With DFT (LDA), we obtain for CaZnSn (P63mc) (P = 0.5 GPa) (remark: without LO-TO splitting) a top zone-centre optical mode of 236 cm^-1.
With DFT-HSE06, we obtain for InAlN2 (Pmn21) (-0.8% [010] uniaxial strain) a theoretical bandgap of 2.25 eV. Measurements on Al0.5In0.5N (alloy, wurtzite, P63mc) find an optical gap of 2.56 eV (film, sputtered on sapphire, degenerate n-type 10^20-10^21 cm-3, Burstein-Moss shifted).